Simulation summary

r2SCAN+U predicts that monoclinic Cr1 Li1 O8 W2 (C2/c) has a bulk over shear modulus of 1.85, a longitudinal sound speed of 5.60 km/s, a transverse sound speed of 3.14 km/s, a mean sound speed of 3.49 km/s, a Debye temperature of 472 K and a minimum lattice thermal conductivity of 1.4 W/(m K). r²SCAN predicts that CsCl-type LiAu has a volume of 14.8 Å³ per atom.